crystal; space group; case; theory; result
Ni2In-type MnCoGe; -; Co-site Ga, on 1 of 12 sublattice sites; PBEsol; "mean density of states in a window of roughly ±0.4 eV centred on E_F 0.782 states/eV per atom; spin polarization around the Fermi energy -12.96 %; total spin magnetic moment of the cell 32.23 μ_B; maximum spin magnetic moment on a single atom 2.499 μ_B"
Nb2MoGe2; P4/mbm; -; HSE06; calculated electronic band gap 0.00 eV
Hf5CN4 (110); C2/m; d_slab = 6.0 Å; LDA; workfunction 3.28 eV
Ti2TaMn; P4/mmm; -; TM; calculated electronic band gap 0.00 eV
Sr2Pd3P3; Immm; Ba substituting for Sr (next to 6 P and 8 Pd), 1 in 8; r²SCAN; "lattice parameter a 4.211 Å; lattice parameter b 4.268 Å; cell parameter along the c axis 34.43 Å; average distance from the dopant site to its 14 nearest neighbors 3.285 Å; change in cell volume per atom 1.054 %"
Ca6Mg3Cu10Au2Ga9; C222; close dopant pair; HSE06; mean density of states in a window of roughly ±0.4 eV centred on E_F 0.374 states/eV per atom
Cu2InAlTe4; I-4; (100) surface, 9.1 Å film; HSE06; E_vac − E_VBM 5.22 eV
ordered Cd0.8Hg0.2Te; I-4m2; neutral Cd vacancy (site 2 of 2), 30-atom supercell; r²SCAN; "mean radial displacement of the defect's first coordination shell (positive outward) -0.242 Å; greatest distance moved by any host atom 0.255 Å"
Nb2W2S5Se3; Pm; -; rev-vdW-DF2; mean density of states in a window of roughly ±0.4 eV centred on E_F 0.512 states/eV per atom
Cr2WPt; Ama2; -; PBEsol; magnetization M 0.17 μB/atom
Ca3Ga3Si; P-1; neutral Ga vacancy (next to 2 Ga), 28-atom supercell; PBEsol; mean density of states in a window of roughly ±0.4 eV centred on E_F 0.549 states/eV per atom
Sc10Ge3Te3; P-62m; neutral antisite Sc on the Te sublattice, 32-atom supercell; PBEsol; mean density of states in a window of roughly ±0.4 eV centred on E_F 0.905 states/eV per atom